First-principles data

Formula & Space group & System & Method & Remark & Result \\
\hline
ordered AlAs$_{0.6}$Sb$_{0.4}$ (010) & Cm & 6.2 Å thick film & PBEsol+D3 & - & electron affinity 4.96 eV \\
TiCrAs (10-10) & P-62m & 17.0 Å thick film & r2SCAN meta-GGA & doubtful & surface energy 1.62 J/m2 \\
Ta$_{3}$Cu$_{2}$ & I4/mmm & neutral v$_\text{Cu}$ center, 25 atoms per supercell & HSE06 hybrid DFT & - & density of states within about 0.4 eV of the Fermi level 0.440 states/eV per atom \\
TaV$_{2}$Si$_{6}$ & C222 & - & PET-OMAD-S (machine-learned potential) & - & shear modulus (Hill average) 131.2 GPa; Young's modulus (Hill average) 315.5 GPa; Poisson's ratio (Hill average) 0.203; longitudinal speed of sound in a polycrystal 7.447 km/s; transverse speed of sound in a polycrystal 4.548 km/s; elastic Debye temperature 633.8 K \\